1. C₆H₆ adsorbed on the N/Ti-terminated TiN(100) surface: rev-vdW-DF2 length of the C–C bond in the adsorbed state 1.40 Å
2. Al(N(CH3)2)(Me-amd) adsorbed on Al-terminated θ-CuAl2(001), Me-amd: N,N'-dimethylacetamidinate: rev-vdW-DF2 length of the C–C bond in the adsorbed state 1.53 Å
3. AlH(Me-amd) adsorbed on Al/Sc-terminated Al3Sc(111), Me-amd: N,N'-dimethylacetamidinate: rev-vdW-DF2 length of the C–C bond in the adsorbed state 1.49 Å, intra-adsorbate Al–H bond length 1.67 Å
4. CH₃CH₂CH₃ on the (0001) surface of cobalt: rev-vdW-DF2 length of the C–C bond in the adsorbed state 1.52 Å
5. CH₃CH₂CH₃ on the (101̄1) surface of ruthenium: rev-vdW-DF2 length of the C–C bond in the adsorbed state 1.52 Å
6. cyclo[CH₂CH₂CH₂CH₂CH₂CH₂]* on Al-terminated Al₃Ti(110): rev-vdW-DF2 length of the C–C bond in the adsorbed state 1.53 Å
7. NiO(Me-amd) adsorbed on Ni(111), Me-amd: N,N'-dimethylacetamidinate: rev-vdW-DF2 length of the C–C bond in the adsorbed state 1.52 Å, intra-adsorbate Ni–O bond length 1.85 Å
8. CH₃CH₂CH₂CH₃ adsorbed at the Al-terminated γ-TiAl(110) surface: rev-vdW-DF2 length of the C–C bond in the adsorbed state 1.53 Å
9. CH₃CH₂CH₃ on Si-terminated CoSi₂(111): rev-vdW-DF2 length of the C–C bond in the adsorbed state 1.53 Å
10. surface-bound Co(CH₃NC(CH₃)NCH₂) on CoSi (100), Co/Si-terminated: rev-vdW-DF2 length of the C–C bond in the adsorbed state 1.49 Å
11. adsorbed CH₃CH₂CH₃ on the Si termination of C49-TiSi₂(021) (indexed with a < c < b): rev-vdW-DF2 length of the C–C bond in the adsorbed state 1.53 Å
12. CH3CH2CH3 adsorbed on Si-terminated hexagonal MoSi2(10-11): rev-vdW-DF2 length of the C–C bond in the adsorbed state 1.53 Å
13. CH₃CH₂CH₃ on Si-terminated TaSi₂(101̄2): rev-vdW-DF2 length of the C–C bond in the adsorbed state 1.53 Å
14. Al(Me-amd)Cl adsorbed on Al-terminated RuAl(100), Me-amd: N,N'-dimethylacetamidinate: rev-vdW-DF2 length of the C–C bond in the adsorbed state 1.52 Å, intra-adsorbate Al–Cl bond length 2.16 Å
15. C₆H₆ on the (111) surface of copper: rev-vdW-DF2 length of the C–C bond in the adsorbed state 1.40 Å
16. cyclo[CH₂CH₂CH₂CH₂CH₂CH₂] on the Si termination of tetragonal WSi₂(112): rev-vdW-DF2 length of the C–C bond in the adsorbed state 1.53 Å